First-principles data

compound; symmetry; system; theory; remark; result
tetragonal ordered ZrIn₀.₅Ga₀.₅; P4/mmm; -; DFT-PBEsol; -; DOS near EF (about ±0.4 eV) 0.608 states/eV per atom
BaRh3Ge2; P6/mmm; Y substituting for Ba, 1 in 6; optB86b-vdW; -; DOS near EF (about ±0.4 eV) 0.363 states/eV per atom
rhombohedral Ni3 Pd1 Se6; R3; neutral palladium-on-nickel antisite defect (Pd_Ni) (site 3 of 3), 30 atoms per supercell; r2SCAN+rVV10; -; DOS near EF (about ±0.4 eV) 0.542 states/eV per atom
orthorhombic Ag5 Pt5 Sr2; Pmmm; nickel incorporated on the platinum sublattice (Ni_Pt) (next to 5 Ag and 3 Pt), 1 of 10 replaced; r2SCAN+rVV10; -; DOS near EF (about ±0.4 eV) 0.404 states/eV per atom
monoclinic Ge7 Sn5; Cm; indium incorporated on the tin sublattice (In_Sn) (site 2 of 5), 1 of 10 replaced; DFT (LDA); -; DOS near EF (about ±0.4 eV) 0.154 states/eV per atom
SnMoSe4; Cm; -; DFT-HSE06; -; DOS near EF (about ±0.4 eV) 0.361 states/eV per atom
rhombohedral Fe2 O6 Sn1 Tl1; R3; ruthenium incorporated on the iron sublattice (Ru_Fe) (site 2 of 2), 1 of 8 replaced; DFT-r2SCAN; doubtful; "DOS near EF (about ±0.4 eV) 0.355 states/eV per atom; spin polarization around the Fermi energy -8.33 %; cell spin magnetic moment 4.535 μ_B; maximum local spin moment 3.873 μ_B"
hexagonal Ag1 La1 Mg1; P6̄2m; -; DFT-r2SCAN; -; DOS near EF (about ±0.4 eV) 0.889 states/eV per atom
tetragonal Ir4 Mg1 Sb3 Sr2; P4̄m2; lead incorporated on the antimony sublattice (Pb_Sb) (5-fold site), 1 of 12 replaced; r2SCAN-L; -; DOS near EF (about ±0.4 eV) 0.511 states/eV per atom
monoclinic Co1 Fe11 Ni4; C2/m; -; DFT-PBEsol; -; "DOS near EF (about ±0.4 eV) 1.015 states/eV per atom; spin polarization around the Fermi energy -34.18 %; maximum local spin moment 2.551 μ_B"
monoclinic B2 Ba2 Ca1 Pt7; C2/m; neutral platinum-on-barium antisite defect (Pt_Ba), 36 atoms per supercell; DFT-HSE06; -; DOS near EF (about ±0.4 eV) 0.234 states/eV per atom
trigonal C3 Si2 W1; P3m1; -; DFT-PBEsol; -; DOS near EF (about ±0.4 eV) 0.304 states/eV per atom
hexagonal Cu1 Hf1 Zn1; P6̄m2; neutral zinc-on-copper antisite defect (Zn_Cu), 36 atoms per supercell; DFT-PBEsol; -; DOS near EF (about ±0.4 eV) 0.659 states/eV per atom
hexagonal Pd6 Sn2 Te1; P6̄2m; neutral vacancy on the palladium sublattice (V_Pd) (12-fold site), 27 atoms per supercell; HISS; -; DOS near EF (about ±0.4 eV) 0.305 states/eV per atom
monoclinic Ir4 Rh1; C2/m; palladium incorporated on the rhodium sublattice (Pd_Rh), 1 of 6 replaced; HSE03; -; DOS near EF (about ±0.4 eV) 0.831 states/eV per atom
triclinic Au11 Ba1 Zn1; P1̄; neutral nitrogen at an interstitial site (Nᵢ), 26 atoms per supercell; DFT-r2SCAN; -; DOS near EF (about ±0.4 eV) 0.280 states/eV per atom
YRu2Ga2B; P4/mmm; neutral Ga vacancy, 24-atom cell; r2SCAN+D3(BJ)+SOC; -; DOS near EF (about ±0.4 eV) 0.409 states/eV per atom
tetragonal Ba1 Bi4 Cl2 O6; I4/mmm; sulfur incorporated on the chlorine sublattice (S_Cl), 1 of 4 replaced; DFT-r2SCAN; -; DOS near EF (about ±0.4 eV) 0.333 states/eV per atom
tetragonal Ag1 Ir1 Ru6; P4/mmm; neutral oxygen at an interstitial site (Oᵢ), 32 atoms per supercell; HISS; -; DOS near EF (about ±0.4 eV) 0.773 states/eV per atom
Ti4Ni4Ge3Si; Pm; Fe substituting for Ni (site 1 of 4), 1 in 8; HISS; -; "DOS near EF (about ±0.4 eV) 0.214 states/eV per atom; spin polarization around the Fermi energy -15.25 %; cell spin magnetic moment 1.956 μ_B; maximum local spin moment 2.907 μ_B"
orthorhombic Re1 S4 Se4 W3; Pmm2; -; BEEF-vdW; -; "DOS near EF (about ±0.4 eV) 0.227 states/eV per atom; spin polarization around the Fermi energy 5.65 %; maximum local spin moment 0.251 μ_B"
trigonal Al2 Cu4 Ti3; P3̄m1; -; BEEF-vdW; -; "DOS near EF (about ±0.4 eV) 0.593 states/eV per atom; spin polarization around the Fermi energy 12.87 %; maximum local spin moment 0.610 μ_B"
orthorhombic Al3 Pt1 Sr1; Fmm2; -; DFT (LDA); -; DOS near EF (about ±0.4 eV) 0.476 states/eV per atom
monoclinic Hf1 N1 Ti1; C2/m; -; DFT-r2SCAN; -; DOS near EF (about ±0.4 eV) 0.629 states/eV per atom
FeIr4Al3; P4/mmm; -; TASK; -; "DOS near EF (about ±0.4 eV) 0.484 states/eV per atom; spin polarization around the Fermi energy -42.86 %; maximum local spin moment 3.608 μ_B"
V6Ge2P; P31m; neutral V vacancy (14-fold site), 27-atom cell; OFR2; -; DOS near EF (about ±0.4 eV) 0.785 states/eV per atom
Co4CuAl5; P4/mmm; Sn substituting for Al (site 1 of 3), 20% Sn; DFT-PBEsol; -; DOS near EF (about ±0.4 eV) 0.535 states/eV per atom
Ta2PtAl3; R-3m; neutral N interstitial, 24-atom cell; DFT-PBEsol; -; DOS near EF (about ±0.4 eV) 0.385 states/eV per atom
trigonal Ag1 In3 Ir1 Pd1 Y3; P3; neutral iridium self-interstitial (Irᵢ), 27 atoms per supercell; DFT-PBEsol; -; DOS near EF (about ±0.4 eV) 0.532 states/eV per atom
orthorhombic ordered Ba₀.₅Sr₀.₅CdHg; Imm2; -; DFT-PBEsol; -; "DOS near EF (about ±0.4 eV) 0.660 states/eV per atom; formation energy referenced to the F4̄3m phases of BaSrHg₄ and BaSrCd₄ -14.20 meV/atom"
orthorhombic C1 Ge2 Si5; Amm2; neutral hydrogen at an interstitial site (Hᵢ), 32 atoms per supercell; DFT-HSE06; -; DOS near EF (about ±0.4 eV) 0.123 states/eV per atom
rhombohedral Ba2 Cu1 Ir1; R3m; gold incorporated on the copper sublattice (Au_Cu), 1 of 7 replaced; rev-vdW-DF2; -; DOS near EF (about ±0.4 eV) 0.703 states/eV per atom